DFT results

| Compound | Case | Method | c-axis κ_lat at 300 K from first-principles Boltzmann transport (r²SCAN) [W/m-K] |
|---|---|---|---|
| orthorhombic AgInS2 | temperature: 300 | r2SCAN+rVV10 | 0.80 |